Calculated properties

When C substituting for O (next to 4 Y) in Y2Mo2O7 (I41/amd) (1 in 28) is calculated with HSE06, the net spin magnetization integrated over the cell is 14 μB and the maximum spin magnetic moment on a single atom is 1.136 μB.
We ran HSE06 on a neutral Zn vacancy (site 2 of 2) in MgRh4Zn3 (R-3m) (32-atom cell, from the pure elements) (remark: doubtful: it includes the strain energy of another functional's geometry) and found that its ΔE_f is 3.50 eV.
We ran PBEsol on substitutional lead on the aluminum site in Fe3Al (triiron aluminide) (I4/mmm) (1 in 8) and found that its a-axis length is 3.959 Å, its c lattice constant is 11.91 Å, its average nearest-neighbor distance at the 8-coordinate dopant site is 2.596 Å and its relative change in volume per atom is 3.054 %.
When the (11-20) surface of In5NP4 (R3m) (8.1 Å film) is calculated with HISS, the conduction band minimum below the vacuum level is 4.13 eV.
When the neutral selenium vacancy (next to 1 Ta and 2 Zr) in a sheet of ordered Hf0.5Zr0.5TaSe4 (36-atom cell, from the pure elements) is calculated with r2SCAN+SOC (remark: doubtful: it includes the strain energy of another functional's geometry), the ΔE_f is 2.58 eV.
When BaSn2F5I (Pmma) is calculated with DD-r2SCANH, the calculated largest spacing between adjacent energy levels near the Fermi level is 4.107 eV and the calculated electronic gap between occupied and empty levels is 4.107 eV.
When the (110) Hf5MnRh4 surface (P4/mmm) (9.0 Å film) is calculated with r2SCAN+rVV10, the calculated band gap E_g is 0.00 eV.
When ZrPt4S5Se5 (Cm) is calculated with rVV10, the formation enthalpy is -0.61 eV atom⁻¹.
When CaGa2Sn (Pnma) is calculated with AM05 (remark: doubtful: it includes the strain energy of another functional's geometry), the formation enthalpy is -0.37 eV atom⁻¹.
We ran HSE06 on substitutional tantalum on the vanadium site (site 2 of 3) in Ba2V3O9 (P21) (1 in 6) (remark: doubtful) and found that its calculated largest spacing between adjacent energy levels near the Fermi level is 3.030 eV.
When the (101) surface of KTlSe2 (I4/mcm) (13.2 Å film) is calculated with PBEsol, the ionization potential is 4.90 eV.
When Zr6SiSb2 (P31m) is calculated with HSE06 (remark: doubtful: the average over energy may be far from the value at the Fermi level itself, and can even change the other way), the electronic density of states near the Fermi level (within about 0.4 eV) is 0.394 states/eV per atom.
We ran HSE06+D3 on a sheet of SiSbTe3 (R-3) (1 layer) and found that its cleavage energy E_cl is 0.20 J m⁻².
We ran r2SCAN+SOC on substitutional silicon on the niobium site in NbO (niobium(II) oxide) (Pm-3m) (1 in 12) and found that its electronic density of states near the Fermi level (within about 0.4 eV) is 0.323 states/eV per atom.
We ran PET-MAD-S 1.6 (machine-learned potential) on In3Al2N4As (R3m) and found that its K_0 is 126 GPa.
We ran HISS on the (010) YO2 surface (C2/m) (7.4 Å film) (remark: doubtful: it includes the strain energy of another functional's geometry) and found that its surface energy is 1.48 J m⁻².